First-principles data

Formula, Symmetry, System, Functional, Result, lab value
TiO2, P-31m, -, r2SCAN, density 4.34 g/cm³; cohesive energy 6.69 eV/atom, "TiO2 (rutile, P42/mnm): density = 4.2 g/cm³, cohesive energy = 6.63 eV per atom"
LaYTa2O8, C2, -, r2SCAN, density 7.62 g/cm³; energy above competing phases 18 meV/atom; cohesive energy 7.41 eV/atom, -
YPSe3, P-1, -, r2SCAN+rVV10, density 4.81 g/cm³; energy above competing phases 52 meV/atom; cohesive energy 4.30 eV/atom, -
La2SnO5, P21/c, -, r2SCAN+rVV10, density 7.17 g/cm³; energy above competing phases 35 meV/atom; cohesive energy 6.39 eV/atom, -
CoIrO3, P63/mmc, -, r2SCAN+U, density 9.02 g/cm³; energy above competing phases 218 meV/atom; states at Fermi level 0.33 per eV per atom, -
TiCrSi2, Cmce, -, r2SCAN, density 4.81 g/cm³; energy above competing phases 56 meV/atom; cohesive energy 4.87 eV/atom; states at Fermi level 0.52 per eV per atom, -
La2Fe3CoGe4, C222, -, PBEsol, density 7.94 g/cm³; energy above competing phases 1 meV/atom; states at Fermi level 0.56 per eV per atom, -
Fe2VO5, P21/c, -, r2SCAN+U, density 4.11 g/cm³; energy above competing phases 52 meV/atom, -
Fe2GaGe, I4/mmm, -, r2SCAN, density 8.08 g/cm³; energy above competing phases 229 meV/atom; cohesive energy 3.88 eV/atom; states at Fermi level 0.59 per eV per atom, -
ScHf(CN2)2N, P-1, -, r2SCAN+rVV10, density 4.41 g/cm³; energy above competing phases 56 meV/atom; cohesive energy 6.60 eV/atom, -
CuSn2O3, P21/m, -, r2SCAN+rVV10, density 6.87 g/cm³; energy above competing phases 77 meV/atom; cohesive energy 4.66 eV/atom; states at Fermi level 0.08 per eV per atom, -
NiPd2, Immm, -, r2SCAN, density 10.91 g/cm³; cohesive energy 4.27 eV/atom; states at Fermi level 0.79 per eV per atom, -
CuBe2, P-3m1, -, r2SCAN, density 4.95 g/cm³; energy above competing phases 104 meV/atom; cohesive energy 3.88 eV/atom; states at Fermi level 0.18 per eV per atom, -
ZnHfRuO6, P2/c, -, r2SCAN, density 7.25 g/cm³; energy above competing phases 71 meV/atom; cohesive energy 5.44 eV/atom; states at Fermi level 0.22 per eV per atom, -
CuHfO3, P-1, -, r2SCAN, density 8.65 g/cm³; energy above competing phases 58 meV/atom; cohesive energy 6.29 eV/atom, -
Tl2ZrO3, P21/m, no spin, r2SCAN, density 8.38 g/cm³; cohesive energy 5.23 eV/atom, -
Nb2MoO6, P42/mnm, -, r2SCAN, density 5.96 g/cm³; energy above competing phases 46 meV/atom; cohesive energy 6.50 eV/atom, -
Y2TaO5, P-1, -, r2SCAN, density 6.96 g/cm³; energy above competing phases 21 meV/atom; cohesive energy 7.38 eV/atom, -
Sc4PtGa3, Amm2, -, revTPSS, density 6.40 g/cm³; states at Fermi level 0.83 per eV per atom, -
CsYMo2O8, P2/c, -, r2SCAN+rVV10, density 4.77 g/cm³; cohesive energy 6.01 eV/atom, -
Ba2Y2S5, C2/m, -, r2SCAN, density 4.04 g/cm³; energy above competing phases 90 meV/atom; cohesive energy 5.39 eV/atom, -
Ba2HfReN5, P21/m, -, r2SCAN, density 7.87 g/cm³; energy above competing phases -90 meV/atom; cohesive energy 5.86 eV/atom, -
Mg2InO4, Fd-3m, -, r2SCAN, density 4.62 g/cm³; energy above competing phases 228 meV/atom; cohesive energy 4.59 eV/atom; states at Fermi level 0.66 per eV per atom, -
Bi2WO7, Cc, -, r2SCAN+rVV10, density 7.62 g/cm³; energy above competing phases 212 meV/atom; cohesive energy 4.85 eV/atom, -
BaYNiO4, Pnma, -, r2SCAN+U, density 6.33 g/cm³; energy above competing phases 44 meV/atom, -
LaTiVO6, P-1, -, r2SCAN+rVV10, density 4.43 g/cm³; energy above competing phases 34 meV/atom; cohesive energy 6.77 eV/atom, -
Ca3Ru, C2/m, -, r2SCAN, density 2.67 g/cm³; energy above competing phases 7 meV/atom; cohesive energy 3.13 eV/atom; states at Fermi level 0.68 per eV per atom, -
Y2TaS5, Pnma, -, r2SCAN+rVV10, density 5.52 g/cm³; energy above competing phases 77 meV/atom; cohesive energy 5.94 eV/atom; states at Fermi level 0.21 per eV per atom, -
CsRb2I2, P-3m1, -, rev-vdW-DF2, density 3.02 g/cm³; energy above competing phases 56 meV/atom; states at Fermi level 0.22 per eV per atom, -
CoMnFeCrN4, Pc, -, r2SCAN, density 5.32 g/cm³; energy above competing phases 124 meV/atom; cohesive energy 4.71 eV/atom; states at Fermi level 0.31 per eV per atom, -
BaCuGaP2, P21/c, -, r2SCAN, density 5.40 g/cm³; energy above competing phases -3 meV/atom; cohesive energy 3.86 eV/atom, -
BaFe4O7, C2/c, -, r2SCAN+U, density 4.18 g/cm³; energy above competing phases 45 meV/atom, -